crystal	system	theory	remark	average ICOHP of the intact O–Y back bonds after modification for a lifted surface O atom bonded to 2 added H [eV]
HCl/Y2O3(111) (bixbyite phase, coverage 9.3 nm⁻², clean starting surface)	simulation cell with a 1.94 nm² cross-section parallel to the surface	r²SCAN+rVV10	a rebuilt layer, which a real surface needn't reach; from a provisional projection	-2.82